Simulation summary

sodium indium neptunium chloride (NaInNpCl6) (P-31c, trigonal) was studied in r2SCAN+U, where its average Na Bader charge equals 0.89 e, its average In Bader charge equals 0.87 e, its average Np Bader charge equals 2.36 e and its average Cl Bader charge equals -0.69 e.
hafnium vanadium oxide (HfVO4) (C2/m, monoclinic) was studied in r2SCAN+U, where its average Hf Bader charge equals 2.73 e, its average V Bader charge equals 2.21 e and its average O Bader charge equals -1.23 e.
MgAs4 (P41212) was studied in r2SCAN, where its average Mg Bader charge equals 1.62 e and its average As Bader charge equals -0.40 e.
CeTl2Se2Cl2 (I4/mmm, tetragonal) was studied in r2SCAN+rVV10, where its average Tl Bader charge equals 0.68 e, its average Ce Bader charge equals 1.95 e, its average Se Bader charge equals -0.96 e and its average Cl Bader charge equals -0.69 e.
Y2MgAg2 intermetallic (P4/mbm, tetragonal) was studied in r2SCAN, where its average Y Bader charge equals 1.59 e, its average Mg Bader charge equals 0.93 e and its average Ag Bader charge equals -2.05 e.
Within r2SCAN, Ru5Zr2B2P (P4/mbm, tetragonal) is found to have an average Zr Bader charge of 1.68 e, an average Ru Bader charge of -0.43 e, an average B Bader charge of -0.39 e and an average P Bader charge of -0.40 e.
CaZn2 (P6/mmm) was studied in r2SCAN, where its average Ca Bader charge equals 1.37 e and its average Zn Bader charge equals -0.69 e.
vanadium rhodium silicide (V5Rh6Si) (Immm, orthorhombic) was studied in r2SCAN, where its average V Bader charge equals 1.06 e, its average Rh Bader charge equals -1.00 e and its average Si Bader charge equals 0.69 e.
Within r2SCAN, Ca3Au2Bi (P-3m1) is found to have an average Ca Bader charge of 1.39 e, an average Au Bader charge of -1.29 e and an average Bi Bader charge of -1.61 e.
Within r2SCAN, CoNiIr2 intermetallic (C2/m, monoclinic) is found to have an average Co Bader charge of 0.47 e, an average Ni Bader charge of 0.23 e and an average Ir Bader charge of -0.35 e.
Within r2SCAN, Ba5Rh3N3 (P-62m) is found to have an average Ba Bader charge of 1.12 e, an average Rh Bader charge of -0.56 e and an average N Bader charge of -1.31 e.
Within r2SCAN+rVV10, sodium lead chloride (NaPb2Cl5) (Cmcm, orthorhombic) is found to have an average Na Bader charge of 0.89 e, an average Pb Bader charge of 1.34 e and an average Cl Bader charge of -0.71 e.
Nb2Mo4Si5 (Ibam) was studied in r2SCAN, where its average Nb Bader charge equals 1.06 e, its average Mo Bader charge equals 0.20 e and its average Si Bader charge equals -0.58 e.
C12H9ClN2O4S (Cc, monoclinic) was studied in r2SCAN+rVV10, where its average C Bader charge equals 0.04 e, its average H Bader charge equals 0.15 e, its average O Bader charge equals -0.94 e, its average N Bader charge equals -0.50 e, its average S Bader charge equals 3.15 e and its average Cl Bader charge equals -0.23 e.
Within r2SCAN, Pu2Pt2Sn intermetallic (P4/mbm, tetragonal) is found to have an average Pu Bader charge of 1.42 e, an average Pt Bader charge of -1.32 e and an average Sn Bader charge of -0.21 e.
tantalum ruthenium silicide (Ta2Ru3Si2) (R3m, rhombohedral) was studied in r2SCAN, where its average Ta Bader charge equals 1.46 e, its average Ru Bader charge equals -1.02 e and its average Si Bader charge equals 0.06 e.
barium lutetium indium sulfide (Ba2LuInS5) (Cmc2_1, orthorhombic) was studied in r2SCAN+rVV10, where its average Ba Bader charge equals 1.49 e, its average Lu Bader charge equals 1.98 e, its average In Bader charge equals 1.30 e and its average S Bader charge equals -1.25 e.
sodium cerium copper sulfide (Na2CeCu2S4) (C2/m, monoclinic) was studied in r2SCAN, where its average Na Bader charge equals 0.88 e, its average Ce Bader charge equals 1.88 e, its average Cu Bader charge equals 0.46 e and its average S Bader charge equals -1.14 e.
Within r2SCAN+rVV10, C2H8Ag2ClN5O3S2 (P-1) is found to have an average Cl Bader charge of -0.66 e.
Within r2SCAN+rVV10, BiF3 (Cmcm) is found to have an average Bi Bader charge of 2.29 e and an average F Bader charge of -0.76 e.
Within r2SCAN+rVV10, CdAlI4 (P-1) is found to have an average Cd Bader charge of 0.53 e, an average Al Bader charge of 2.19 e and an average I Bader charge of -0.68 e.
Within r2SCAN+rVV10, potassium tin chloride (K3SnCl6) (R-3, rhombohedral) is found to have an average K Bader charge of 0.86 e, an average Sn Bader charge of 1.72 e and an average Cl Bader charge of -0.72 e.
Na2NpF6 (P321) was studied in r2SCAN+U, where its average Na Bader charge equals 0.91 e, its average Np Bader charge equals 2.86 e and its average F Bader charge equals -0.78 e.
Mg2AuGa intermetallic (P2_1/m, monoclinic) was studied in r2SCAN, where its average Mg Bader charge equals 1.56 e, its average Au Bader charge equals -2.23 e and its average Ga Bader charge equals -0.89 e.